Simulation summary

| compound | space group | system | functional | result |
|---|---|---|---|---|
| Nb3Ta2TiN6 | Cm, no. 8 | - | PET-MAD-S 1.6 (machine-learned potential) | mean atomic volume 10.6 Å³ per atom |
| CSi3 | P3m1, no. 156 | under uniaxial strain of +2.4% in the [0001] direction, other dimensions fixed | DFT (PBEsol) | calculated band-gap energy 0.00 eV |